Computed values

[SCAN+rVV10] tetragonal CaPtSiGe2 (I4mm), ε_biax = +2.4% in the (110) plane, all other strains zero: average DOS within approximately ±0.2 eV of the Fermi level = 0.310 states/eV per atom, strain energy Es = 14.54 meV atom⁻¹, average in-plane stress (σxx + σyy)/2 (tensile > 0) = 5.122 GPa
[PBEsol] tetragonal Zn5InTe (P4/mmm): average DOS within approximately ±0.2 eV of the Fermi level = 0.320 states/eV per atom
[HSE06] tetragonal Sc3Mn2Pd (P4/mmm): average DOS within approximately ±0.2 eV of the Fermi level = 0.569 states/eV per atom, spin polarisation of the electronic states near the Fermi level = -7.44 %, largest local magnetic moment (spin contribution) = 4.409 Bohr magnetons
[TM] trigonal Hf6N2O (P-31m): average DOS within approximately ±0.2 eV of the Fermi level = 0.670 states/eV per atom
[HSE06] tetragonal Ca2Sn2GeP (P4mm): average DOS within approximately ±0.2 eV of the Fermi level = 0.330 states/eV per atom
[vdW-DF-C09] rhombohedral Ta2Ni3Ir (R-3m), using the Ta2CoNi3 cell parameters: average DOS within approximately ±0.2 eV of the Fermi level = 1.047 states/eV per atom
[r2SCAN] La2AgSi (Fm-3m): average DOS within approximately ±0.2 eV of the Fermi level = 0.927 states/eV per atom, ⟨vF⟩ = 2.525 10⁵ m/s, ħω_p (directional average) = 2.889 eV, (ρλ)_avg over directions = 21.20 10⁻¹⁶ Ω m²
[HSE06] Nb5VIn2 (I4/mmm): average DOS within approximately ±0.2 eV of the Fermi level = 0.411 states/eV per atom